Calculated properties

| Crystal | Space group | Case | Method | Result |
|---|---|---|---|---|
| Ga4BAs5 | I-4m2, no. 119 | under uniaxial strain of -2% in the [100] direction | CHGNet 0.3.0 (machine-learned potential) | energy relative to the unstrained cell 1.349 meV/atom; uniaxial stress, positive in tension -0.983 GPa |
| V2Mo | I4/mmm, no. 139 | - | r²SCAN | formation energy -0.09 eV/atom |
| SrCaAu2Ga2 | P-3m1, no. 164 | under uniaxial strain of -0.75% in the [1-100] direction | AM05 | density of states within about 0.2 eV of the Fermi level 0.565 states/eV per atom |
| In2GaAlP4 | I-4 | - | MS-B86bl | volume 23.2 Å³/atom |